4H-SiC (P63mc), Cl on C's site next to a vacancy of Si, 4H polytype, charge +1, spin 1, on the hexagonal site of Si and the quasi-cubic site of C, about Cs symmetry, nucleus: Si with 4 C at 1.83 to 1.91 Å, 1.83 Å from the atom with the most spin, mean of 4 alike by HSE06 (remark: the isotropic part lacks core polarization) -> isotropic hyperfine constant a(²⁹Si) 11.8 MHz, axial component b of the ²⁹Si hyperfine tensor (A∥ = a + 2b) -0.50 MHz
diamond cubic Si (Fd-3m), interstitial Re, charge -1, spin 1, about Td symmetry, nucleus: Si with 4 Si at 2.35 to 2.36 Å, 5.94 Å from the atom with the most spin, mean of 12 alike by PBEsol on HSE06 geometries (remark: sensitive to the k-mesh; the isotropic part lacks core polarization) -> isotropic hyperfine constant a(²⁹Si) -7.17 MHz, axial component b of the ²⁹Si hyperfine tensor (A∥ = a + 2b) -0.35 MHz
quartz (SiO<sub>2</sub>) (P3<sub>2</sub>21), Fe interstitial defect, charge +1, spin 3/2, about C2 symmetry, nucleus: Si with 4 O at 1.59 to 1.64 Å, 2.73 Å from the atom with the most spin by r2SCAN on HSE06 geometries (remark: the isotropic part lacks core polarization) -> isotropic hyperfine constant a(²⁹Si) 2.36 MHz, axial component b of the ²⁹Si hyperfine tensor (A∥ = a + 2b) -0.74 MHz
β-Si3N4 (P63/m), Si on N's site next to a vacancy of N, charge -3, spin 1/2, on the N site with 3 Si at a mean 1.74 Å and the N site with 3 Si at a mean 1.74 Å, about C1 symmetry, nucleus: Si with 3 N at 1.85 to 1.90 Å and 1 Si at 2.34 Å, with the most spin by PBEsol on HSE06 geometries (remark: the isotropic part lacks core polarization) -> isotropic hyperfine constant a(²⁹Si) -302 MHz, axial component b of the ²⁹Si hyperfine tensor (A∥ = a + 2b) -14.7 MHz